Formula & Symmetry & Case & Theory & Result \\
\hline
copper & Fm-3m, cubic & substitutional Mo-Cl pair (both on Cu sites), 108-site supercell, pair separation 2.44 Å, lattice-site separation 2.53 Å, 4 common host neighbors & r2SCAN & relaxation volume difference ΔΩ_rel (pair minus sum of isolated defects) -0.5 Å^3; largest shift in position of any host atom 0.17 Å; Bader charge on Mo 0.60 e; shortest Mo-Cu interatomic distance 2.57 Å; off-centre shift of molybdenum relative to its lattice site 0.04 Å; Bader charge on Cl -0.63 e \\
iridium & Fm-3m, cubic & interstitial hydrogen paired with off-centre substitutional oxygen on the iridium site, 108-atom host supercell, solutes separated by 2.38 Å, no host atom adjacent to both, 3 iridium atoms around H and 3 around O & r2SCAN & relaxation volume difference ΔΩ_rel (pair minus sum of isolated defects) -0.7 Å^3; largest shift in position of any host atom 0.11 Å; Bader charge on H -0.04 e; shortest H-Ir interatomic distance 1.84 Å; Bader charge on O -0.80 e; shortest O-Ir interatomic distance 2.00 Å \\
aluminum & Fm-3m, cubic & W_Al-N_i pair, 108-site cell, d_pair = 3.50 Å, 2 host neighbors in common, CN(N–Al) = 4 & r2SCAN & relaxation volume difference ΔΩ_rel (pair minus sum of isolated defects) 1.1 Å^3; largest shift in position of any host atom 0.19 Å; Bader charge on W -3.96 e; shortest W-Al interatomic distance 2.72 Å; off-centre shift of tungsten relative to its lattice site 0.09 Å; Bader charge on N -2.46 e \\